Task: estimate the LDA result for ordered In0.8Ga0.2Sb [Imm2, No. 44] (biaxially strained by -2.4% in the (001) plane).
Answer: average volume per atom 31.7 Å^3/atom

Q: What does r2SCAN give for Pb3Mg2S5 [R-3m, No. 166]?
A: The average volume per atom is 23.0 Å^3/atom.

Q: What does PBEsol give for TiAgIn [F-43m]?
A: The average volume per atom is 20.3 Å^3/atom.

Q: What does PBEsol give for MgIn2GeN4 [I-4, No. 82]?
A: The average volume per atom is 13.5 Å^3/atom.

Q: What does r²SCAN+SOC give for Sc4SnO2Se [P-6m2, No. 187]?
A: The average volume per atom is 16.0 Å^3/atom.

Task: estimate the PBEsol result for Nb4CoIr3 [I4/mmm].
Answer: average volume per atom 15.2 Å^3/atom

Q: What does PET-OMAD-S (machine-learned potential) give for MgScNO [P4/mmm, No. 123]?
A: The average volume per atom is 10.5 Å^3/atom.

Q: What does LAK give for ZrNi2Cu [I4/mmm, No. 139]?
A: The average volume per atom is 14.0 Å^3/atom.

Q: What does PET-MAD-S 1.6 (machine-learned potential) give for Mg2Hg4TeSSe4 [C2/m, No. 12]?
A: The average volume per atom is 23.4 Å^3/atom.

Task: estimate the mBEEF result for Ag2AuTlTiS4 [P-42m].
Answer: average volume per atom 26.0 Å^3/atom

Task: estimate the PBEsol result for CdLaPt2Al2 [P-3m1, No. 164].
Answer: average volume per atom 19.4 Å^3/atom

Task: estimate the r²SCAN+D4 result for Cs3KI4 [Cmmm].
Answer: average volume per atom 54.6 Å^3/atom